elementary step *SiH<sub>3</sub>I → *SiH<sub>3</sub> + *I on the Si/Ti-terminated (131) facet of TiSi<sub>2</sub> (C54 structure, a < b < c) by rev-vdW-DF2 (remark: this method missed its lab check; it probably has a faster way to split; no saddle, as the path falls straight to the products; the top lies below the separated reactants or products) → barrier along the proposed path, relative to the adsorbed reactant -0.03 eV, E<sub>a</sub>,app along the proposed path (gas-phase reactant as reference) -1.79 eV
reaction MoCp2Cl2* → MoCpCl2* + (Cp)* on Mo(110) precovered with 9.1 CO per nm², in-plane cell area 1.75 nm² by optB88-vdW//rev-vdW-DF2 (remark: the same calculation in rev-vdW-DF2 missed its lab check on clean surfaces' barriers; an adsorbed state may be short-lived; the barrier may be far too high, as the path may not begin at the reactant's lowest pose; no saddle, and the path may rise further) → barrier along the proposed path, relative to the adsorbed reactant 1.25 eV
the reaction Al(EtCp)(CH3)2* → Al(CH3)2* + (EtCp)* on Al/Ni-terminated NiAl(110) by rev-vdW-DF2 (remark: this method missed its lab check; an adsorbate's ring lies on the surface, and has nearly left its metal; no saddle was found on the path) → barrier along the proposed path, relative to the adsorbed reactant 0.00 eV
dissociation step *Al(C<sub>2</sub>H<sub>5</sub>)<sub>3</sub> → *Al(C<sub>2</sub>H<sub>5</sub>)<sub>2</sub> + *C<sub>2</sub>H<sub>5</sub> on the (110) facet of CoAl terminated by both Al and Co by rev-vdW-DF2 (remark: this method missed its lab check; no saddle, as the path falls straight to the products) → barrier along the proposed path, relative to the adsorbed reactant 0.00 eV